Calculated properties

Calculations on Li<sub>2</sub>PbGeS<sub>4</sub> in I-42m with the study of doping limits (r2SCAN, against HSE06's band edges) yield an n-type doping limit below the conduction band minimum of 1.03 eV.

Calculations on the (01-18) surface of Ti7Nb2N9 in R-3m with r²SCAN yield a workfunction of 3.4 eV.

Calculations on a H interstitial in ordered Ga<sub>0.25</sub>Al<sub>0.75</sub>Sb<sub>0.75</sub>As<sub>0.25</sub> in Pmn2<sub>1</sub> with r2SCAN+rVV10, against HSE06's band edges yield a donor ionization energy ΔE<sub>D</sub> from the conduction band edge of 1.04 eV, an acceptor level above the VBM of 0.36 eV, a deepest defect level measured from the nearest band edge of 0.36 eV and a defect formation energy of interstitial hydrogen in the +1 charge state for E<sub>F</sub> at the top of the valence band of 1.50 eV.

Calculations on Ta<sub>2</sub>MoC<sub>3</sub> in C2/m with r²SCAN yield a volume of 11 A^3/atom.

With r2SCAN+rVV10, we obtain for SnO2 in P21/c a volumetric mass density of 7.04 g cm⁻³, an energy relative to competing phases of 13 meV/atom and a cohesion energy of 4.99 eV atom⁻¹. Experiment gives SnO2 (rutile, P42/mnm) a cohesive energy of 330 kcal/mol. Experiment gives SnO2 (tetragonal, P42/mnm) a density of 7 g/cm³.

With PBEsol, we obtain for MnAlSi in P4/nmm a volumetric mass density of 5.10 g cm⁻³ and an energy relative to competing phases of -64 meV/atom.

With HSE06, we obtain for TlMg<sub>7</sub>RhSn<sub>15</sub>O<sub>40</sub> in P1 a theoretical energy band gap of 1.9 eV.

With r2SCAN+U+rVV10, we obtain for MgV<sub>2</sub>F<sub>12</sub> in P31c a volumetric mass density of 3.28 g cm⁻³ and an energy relative to competing phases of -24 meV/atom.

Calculations on KZr<sub>2</sub>O<sub>3</sub> in P6<sub>3</sub>/mmc with r²SCAN yield a volume of 14 A^3/atom.

With r²SCAN, we obtain for Bi6As10O23 in P1 a volumetric mass density of 6.21 g cm⁻³, an energy relative to competing phases of 30 meV/atom and a cohesion energy of 4.04 eV atom⁻¹.

With r2SCAN+D4, we obtain for GaGe<sub>11</sub>F<sub>24</sub> in P1 a shear modulus μ of 9 GPa and a Young's modulus of 23 GPa.

Calculations on the (1 1 0) face of Ba<sub>2</sub>ThO<sub>4</sub> in Pbam with r²SCAN yield a specific surface energy of 0.7 J m⁻².

With r²SCAN, we obtain for the (1 1 0) face of MoPt2-type WPt<sub>2</sub> a specific surface energy of 2.2 J m⁻².

Calculations on Na<sub>2</sub>HfTeO<sub>6</sub> in P2<sub>1</sub>/c with r²SCAN yield a magnetic moment per atom of 0.0 μB per atom.

Calculations on the (3 1 0) face of YRhWO<sub>6</sub> in Pna2<sub>1</sub> (on: cation) with r²SCAN yield an E<sub>ads</sub> (H<sub>2</sub>O, metal/metalloid ion site) of -1.67 eV, an E<sub>ads</sub> (NH<sub>3</sub>, metal/metalloid ion site) of -2.22 eV and an adsorption energy difference (H<sub>2</sub>O minus NH<sub>3</sub>) at a metal or metalloid cation site of 0.55 eV.

Calculations on La2Pt6Si in R-3m with LDA yield a compression modulus of 185 GPa.

With RPBE, we obtain for the (210) surface of Co2SiP in P21/c (slab: large) a H<sub>2</sub>O adsorption energy using the revised PBE functional of Hammer, Hansen and Nørskov of -0.29 eV, a NH<sub>3</sub> adsorption energy using the revised PBE functional of Hammer, Hansen and Nørskov of -0.86 eV and an E<sub>ads</sub>(H<sub>2</sub>O) − E<sub>ads</sub>(NH<sub>3</sub>) (RPBE) of 0.57 eV.

With r²SCAN, we obtain for TaNbReIn in P4/nmm a magnetic moment per atom of 0.0 μB per atom.

With r²SCAN, we obtain for BaIrIn<sub>6</sub> in P4/mmm a theoretical energy band gap of 0.0 eV.

With r²SCAN, we obtain for NaCa5Nb6O19 in C2 a magnetic moment per atom of 0.0 μB per atom.

With r²SCAN, we obtain for the (1 1 0) face of Rb<sub>2</sub>LiTaO<sub>4</sub> in C222<sub>1</sub> a specific surface energy of 0.2 J m⁻².

Calculations on HgCdBe2Se4 in I-4 with DD-r2SCANH with spin-orbit coupling yield an energy by which the lowest direct gap exceeds the band gap with the DD-r2SCANH functional of 0.00 eV.

Calculations on Ba<sub>4</sub>Hf<sub>2</sub>C<sub>2</sub>O<sub>7</sub> in Pmma with r²SCAN yield a volumetric mass density of 6.49 g cm⁻³ and a cohesion energy of 6.53 eV atom⁻¹.

With r²SCAN, we obtain for Li<sub>2</sub>Ta<sub>3</sub>N<sub>4</sub> in P6<sub>3</sub>/mmc a compression modulus of 205 GPa.

With HSE06+D3, we obtain for ordered BeSe<sub>0.5</sub>S<sub>0.5</sub> in I-42d a formation enthalpy of -1.1 eV atom⁻¹.

With r2SCAN+rVV10, we obtain for Cd14GeTe16 in P1 a magnetic moment per atom of 0.0 μB per atom.

Calculations on CaO in I4/m with r2SCAN, averaged at 300 K, over all directions yield a ⟨m<sub>h</sub>*⟩ of 1.39 m₀.

With the study of adsorption in HSE06 (starting from r2SCAN+rVV10's structures), we obtain for the (0 1 0) face of BaHgSe<sub>2</sub> in Pmc2<sub>1</sub> a ΔE_O* (HSE06) of 1.48 eV, a ΔE_S* (HSE06) of 0.59 eV and an oxygen adsorption energy minus sulfur adsorption energy with the HSE06 hybrid functional of 0.89 eV.

Calculations on CaBi<sub>2</sub>O<sub>6</sub> in Pnma with r²SCAN yield a magnetic moment per atom of 0.0 μB per atom.

Calculations on MnFeRhSb<sub>2</sub>(PO<sub>4</sub>)<sub>6</sub> in R3 with r2SCAN+U yield a volumetric mass density of 3.88 g cm⁻³ and an energy relative to competing phases of 10 meV/atom.

Calculations on Zr<sub>2</sub>Ag<sub>2</sub>Al in I4/mmm with r²SCAN yield a compression modulus of 106 GPa.

With PBEsol, we obtain for Ti<sub>4</sub>VN<sub>5</sub> in C2/m a compression modulus of 305 GPa.